First-principles data

Compound  Case  Theory  Remark  Electric quadrupole coupling constant C_Q of the O-17 nucleus [MHz]  Electric field gradient asymmetry parameter
InGaZnO4 with an amorphous structure  O atom (bonded to 1 In and 2 Ga; to 1 In, 2 Ga and 1 Zn without the defect; 2.83 Å from the defect) at an O vacancy (charge +2; the missing O was bonded to 1 In, 1 Ga and 2 Zn; nearest metals Zn at 2.2 Å, Zn at 2.4 Å, In at 2.4 Å, Ga at 3.0 Å and In at 3.6 Å)  DFT (r2SCAN)  such values missed their lab check; a learned potential made the glass; includes a lasting rearrangement of the glass  5.11  0.83